First-principles data

Q: What does r²SCAN give for CdSe$_{3}$I$_{2}$ in #2?
A: The formation energy is -0.33 eV per atom.

Q: What does r²SCAN give for Sc5Ti2Al13 in P4/mmm?
A: The shear modulus is 65 GPa and the Young's modulus is 158 GPa.

Task: estimate the HSE result for Ba6Ti3O10(O2)2 in C2/c.
Answer: calculated band gap 3.35 eV

Task: estimate the r²SCAN result for ZnTa$_{2}$HfC$_{2}$ in #194.
Answer: formation energy -0.64 eV per atom

Q: What does r²SCAN give for BaGeN2 in Cmce?
A: The shear modulus is 28 GPa and the Young's modulus is 77 GPa.

Task: estimate the r²SCAN result for Bi$_{2}$MnZr$_{4}$ in #140.
Answer: formation energy -0.41 eV per atom

Q: What does an optimally tuned hybrid (PBE-based) give for BN in P63/mmc?
A: The calculated excess of the least direct gap over the band gap, by the optimally tuned hybrid is 0.02 eV, the tuned share of exact exchange at short range is 31.4 % and the spread of the Wannier function that it's tuned on is 1.33 Å².

Q: What does r²SCAN give for the AlCuLa$_{2}$O$_{6}$(001) surface in #14?
A: The surface energy is 1.44 J/m².

Task: estimate the r²SCAN result for BaSrSc6Ti2Os6Sb2 in Pmm2.
Answer: volume 21.1 Å³ per atom

Task: estimate the r²SCAN result for the (011) surface of Fe2Pd7 in Fmmm.
Answer: work function 4.41 eV

Q: What does r²SCAN give for Zn$_{3}$Ni$_{8}$Si$_{13}$ in #148?
A: The magnetic moment is 0.00 μB per atom.

Task: estimate the HSE result for Sn$_{2}$MgO$_{5}$ in #63.
Answer: volume 12.9 Å³ per atom

Q: What does r²SCAN give for NiIn5Nb6O24 in P-1?
A: The volume is 11.9 Å³ per atom.

Task: estimate the r²SCAN result for Ti$_{13}$Sc$_{8}$C$_{19}$ in #147.
Answer: magnetic moment 0.00 μB per atom

Task: estimate the r²SCAN result for HfBiLaO$_{6}$ in #149.
Answer: formation energy -2.65 eV per atom

Q: What does r²SCAN give for a neutral arsenic monovacancy (VAs) in CuBa$_{4}$AsS$_{3}$ in #194?
A: The change of the net moment by a vacancy is 0.00 μB.

Task: estimate the r²SCAN result for the Hf$_{2}$NaN$_{3}$(0001) surface in #194.
Answer: surface energy 0.64 J/m²

Q: What does RPBE give for the Al$_{5}$NiCo$_{2}$Fe$_{2}$(11-20) surface in #166?
A: The adsorption energy of whole N2 in RPBE is -0.81 eV.

Task: estimate the G0W0 from r2SCAN result for Sr$_{2}$SiO$_{4}$ in #62.
Answer: calculated band gap by G0W0 6.38 eV

Task: estimate the r²SCAN result for the (0001) surface of Nb2SiSe2 in P63/mmc.
Answer: work function 5.43 eV

Task: estimate the r²SCAN result for brookite TiO$_{2}$ in #61.
Answer: calculated least direct gap 2.74 eV
Measurements on TiO2 (Pbca) find a band gap of 3.0 eV (brookite).

Task: estimate the HSE06, as a correction to r2SCAN result for the (11-20) surface of YAlO3 in R-3c (against: GaAs) (remark: about 0.8 eV less on a face of like energy).
Answer: ionisation energy by HSE06 7.70 eV and electron affinity by HSE06 0.94 eV

Task: estimate the GGA-PBEsol result for GaCo$_{3}$Zr$_{2}$ in #194.
Answer: volume 13.8 Å³ per atom

Q: What does r²SCAN give for SnTi$_{2}$B$_{2}$ in #187?
A: The volume is 12.8 Å³ per atom.

Task: estimate the r²SCAN result for ordered Hf$_{1.5}$Ti$_{0.5}$O$_{3}$ in #35.
Answer: largest atomic moment 0.55 μB, magnetisation 0.00 T, size of the spin polarisation at Fermi level 0.00 % and lead of parallel spins over the best other order -30.8 meV per magnetic atom

Q: What does r2SCANh give for CeSr$_{23}$PoTe$_{7}$O$_{48}$ in #2?
A: The volume is 14.9 Å³ per atom.

Task: estimate the r²SCAN result for Mo2Ni21B6 in Fm-3m.
Answer: bulk modulus 262 GPa

Q: What does r²SCAN give for Ta3Ir4Ga in C2/m?
A: The volume is 15.5 Å³ per atom.

Q: What does r²SCAN give for the Ga$_{6}$CuIr$_{3}$(01-12) surface in #156?
A: The surface energy is 1.14 J/m².

Task: estimate the HSE06 without spin-orbit coupling, at 300 K result for InZn$_{7}$Mg$_{6}$Te$_{7}$Se$_{7}$ in #146 (carriers: electrons).
Answer: density-of-states mass of the electrons in HSE06 without spin-orbit coupling 0.38 mₑ

Task: estimate the r²SCAN result for Al3AsS3 in Cmc21.
Answer: density 2.66 g/cm³, energy above competing phases 20 meV/atom and cohesive energy 4.26 eV/atom

Q: What does an optimally tuned hybrid (PBE-based, with a spin-orbit correction) give for rutile SnO$_{2}$ in #136?
A: The calculated excess of the least direct gap over the band gap, by the optimally tuned hybrid is 0.00 eV.